Calculated properties

Task: estimate the r²SCAN+rVV10 result for CoFePCl (#25).
Answer: calculated band gap 0.00 eV

Task: estimate the r2SCAN result for HfFe4Al8 (I4/mmm) (at 2.5 GPa) (remark: doubtful).
Answer: average volume per atom 13.7 A^3/atom

Q: What does PBEsol+DMFT give for NiPt6Fe5 (#65)?
A: The largest persistent d-electron local moment in the paramagnet is 2.772 μB and the largest equal-time local magnetic moment of any d shell is 2.943 μB.

Task: estimate the PET-OMAD-S (machine-learned potential) result for SnTi4C2Se (#187).
Answer: elastic modulus C44 110.0 GPa, Poisson's ratio νH in the Hill approximation 0.222, aggregate compressional wave velocity VP 6.703 km/s, shear sound speed (polycrystalline) 4.006 km/s and Debye temperature from elastic constants 550.3 K

Q: What does PBEsol give for Pt2Cu (Fd-3m)?
A: The formation energy is 0.28 eV/atom.

Q: What does PBEsol give for Au2Cs3Cl3IBr (#119)?
A: The average volume per atom is 36.6 A^3/atom.

Task: estimate the WC result for Fe3WSi2 (#123) (external pressure of 3 GPa).
Answer: calculated band gap 0.00 eV

Task: estimate the r2SCAN result for IrTi2WO8 (#35) (external pressure of 10 GPa).
Answer: density of states within about 0.4 eV of the Fermi energy 0.208 states/eV per atom

Q: What does optB86b-vdW give for PdAu3Sn6 (P3m1) (-2.4% biaxial strain in the (0001) plane) (remark: doubtful: the average over energy may be far from the value at the Fermi level itself, and can even change the other way)?
A: The density of states within about 0.2 eV of the Fermi energy is 0.428 states/eV per atom.

Task: estimate the PBEsol result for Pt2Nb3Hf3 (#25) (at the lattice parameters of Ta3Nb3Pt2).
Answer: density of states within about 0.2 eV of the Fermi energy 0.622 states/eV per atom, Hill shear modulus 103.7 GPa, isotropic Young's modulus in the Voigt–Reuss–Hill (VRH) scheme 272.0 GPa, Poisson's ratio νH in the Hill approximation 0.311, aggregate compressional wave velocity VP 5.059 km/s and shear sound speed (polycrystalline) 2.649 km/s

Q: What does LDA give for HfCs4O4 (#12) (remark: doubtful)?
A: The hole effective mass (harmonic mean over directions) is 4.308 m_e.

Task: estimate the SOGGA11 result for Fe13Co2 (C2/m).
Answer: magnetic moment 2.25 μ_B/atom